{"compound": "AlMo", "space_group": "Fd-3m", "method": "vdW-DF2", "min. optical phonon freq. at Γ (imag. as negative) [cm⁻¹]": 168.6}
{"compound": "Ni2PtHf", "space_group": "P4/mmm", "method": "HSE06 hybrid DFT", "elastic stiffness c13 [GPa]": 156.3, "elastic stiffness c33 [GPa]": 292.0, "elastic stiffness c44 [GPa]": 126.5, "isotropic Poisson ratio (VRH)": 0.295, "speed of sound (longitudinal, polycrystalline) [km s⁻¹]": 4.839, "speed of sound (shear waves, polycrystal) [km s⁻¹]": 2.608}